* PdSeIBr (space group P-1): HSE theoretical minimum direct energy gap 1.53 eV
* MgCr2O7 (space group P42/m): GGA-PBE density 1.24 g cm⁻³, energy above the convex hull of competing phases 30 meV atom⁻¹, cohesive energy per atom 5.09 eV atom⁻¹
* NaNiInF6 (space group P321): r2SCAN+U (remark: the magnetic order is undecided) max. atomic moment 1.75 μB, magnetisation μ0M 0.20 T, magnetic energy difference ΔE = E_other − EFM (lowest-energy other order) 0.0 meV per magnetic atom
* Gd4TeSeS4 (space group P2/m): r2SCAN+D3 magnetic moment per atom 0.00 Bohr magnetons per atom
* LiCo3C (space group Pm-3m): r²SCAN max. atomic moment 1.55 μB, magnetisation μ0M 1.00 T, abs(P(EF)) 32 %, magnetic energy difference ΔE = E_other − EFM (lowest-energy other order) 7 meV per magnetic atom
* Ca5Pt3Au2 (space group P4/mmm): r²SCAN density 8.95 g cm⁻³, energy above the convex hull of competing phases 34 meV atom⁻¹, cohesive energy per atom 4.34 eV atom⁻¹, density of states at the Fermi energy 0.37 per eV per atom
* Sr(OH)F (space group P3m1): r2SCAN+rVV10 formation enthalpy -2.74 eV atom⁻¹
* Li4Ir3SnC (space group P3m1): r²SCAN magnetic moment per atom 0.00 Bohr magnetons per atom
* SrMgSnS4 (space group Ama2): HSE theoretical minimum direct energy gap 3.67 eV
* Li3PS4 (space group P-43m): r²SCAN density 1.91 g cm⁻³, energy above the convex hull of competing phases 59 meV atom⁻¹, cohesive energy per atom 3.51 eV atom⁻¹
* ScSiTe3 (space group R-3): r2SCAN+rVV10 G 17 GPa, elastic modulus (E) 43 GPa
* NdTl2 (space group Imma): GGA-PBE formation enthalpy -0.25 eV atom⁻¹
* NiRhSi2 (space group Pmn21): r²SCAN G 85 GPa, elastic modulus (E) 222 GPa
* wurtzite-derived Zn3WN4: GGA-PBE V/N 12.5 Å³/atom
* LuHfSn4 (space group I41md): r²SCAN V/N 23.8 Å³/atom
* FeZr(BO3)2 (space group R-3): GGA-PBE magnetic moment per atom 0.00 Bohr magnetons per atom